Within r2SCAN meta-GGA, the NiPt₅(131) surface in Cmmm (terminated by NiPt₅ over NiPt₅) is found to have a WF of 5.43 eV.
Within r2SCAN meta-GGA, the Pt₂GaSn(001) surface in P2₁/m (terminated by Sn over 2 Pt) is found to have a WF of 4.44 eV.
the DyAu₃Al₇(011̄2) surface in R3̄c (terminated by Au over Al and Dy) was studied in r2SCAN meta-GGA, where its WF equals 4.15 eV.
Within r2SCAN meta-GGA, the La₂Ni₇(0001) surface in R3̄m (terminated by Ni over La) is found to have a WF of 3.25 eV.
the Zr₂NiAl₃(011̄2) surface in R3̄m (terminated by a half-occupied layer of Al over Zr) was studied in r2SCAN meta-GGA, where its WF equals 3.86 eV.
the Ir₂ZnB₂(001) surface in I4/mmm (terminated by Ir over 2 B) was studied in r2SCAN meta-GGA, where its WF equals 4.46 eV.
The (10-11) surface of LaY2Cu2Al7 in R-3m (ending in Cu over 2 Al) was studied in r2SCAN meta-GGA, where its WF equals 4.34 eV.
Within r²SCAN+rVV10, the (40-1) surface of Bi3Se2S2 in C2/m (ending in Bi over S) is found to have a WF of 4.23 eV.
Within r2SCAN meta-GGA, the Sc₂AuGa₂(110) surface in P4/mbm (terminated by a half-occupied layer of Au over Sc) is found to have a WF of 4.00 eV.
Within r2SCAN meta-GGA, the YCoC(100) surface in P4₂/mmc (terminated by Co₂C over Y₂C) is found to have a WF of 4.38 eV.
Within r2SCAN meta-GGA, the EuPt₄In(111) surface in F4̄3m (terminated by a half-occupied layer of In over Pt) is found to have a WF of 3.89 eV.
Within r2SCAN meta-GGA, the bismuth manganite(001) surface in C2/c (terminated by O over Mn) is found to have a WF of 5.50 eV.
the Sc₅SbTe₅(001) surface in C2/m (terminated by ScTe over ScTe and ScSb) was studied in r²SCAN+rVV10, where its WF equals 3.16 eV.
the SrPdGa₃(001) surface in Cmcm (terminated by 2 Ga over SrPdGa) was studied in r2SCAN meta-GGA, where its WF equals 4.18 eV.
Within r2SCAN meta-GGA, the YAuSn(101̄0) surface in P6₃mc (terminated by AuSn over 2 Y) is found to have a WF of 4.56 eV.
the YMgAu₂(111) surface in Fm3̄m (terminated by a half-occupied layer of Mg over Au) was studied in r2SCAN meta-GGA, where its WF equals 3.76 eV.
Within r2SCAN meta-GGA, the Fe₅Al₈(211) surface in I4̄3m (terminated by Fe₂Al₂ over Al) is found to have a WF of 4.11 eV.
Within r2SCAN meta-GGA, the Ti₂Ru₃As₂(011̄2) surface in R3m (terminated by Ru over 2 Ti) is found to have a WF of 4.10 eV.
Within r2SCAN meta-GGA, the (10-11) surface of MoNiP8 in P-31c (ending in 2 P over P) is found to have a WF of 4.64 eV.
Within r2SCAN meta-GGA, the Sc₃HfCo₄(011) surface in Pmmm (terminated by ScCo over ScCo and HfCo) is found to have a WF of 3.44 eV.
the URhIn(112̄1) surface in P6̄2m (terminated by 2 Rh over 2 U) was studied in r2SCAN meta-GGA, where its WF equals 3.41 eV.
the Ba₂Mg₁₇(101̄1) surface in R3̄m (terminated by a half-occupied layer of Mg over BaMg₂) was studied in r2SCAN meta-GGA, where its WF equals 3.19 eV.
the CsCl-type zirconium cobalt(100) surface (terminated by Zr over Co) was studied in r2SCAN meta-GGA, where its WF equals 3.98 eV.
Within r2SCAN meta-GGA, the ScHfAu₂Ga₂(101̄0) surface in P6̄m2 (terminated by a half-occupied layer of Au over 2 Ga) is found to have a WF of 4.38 eV.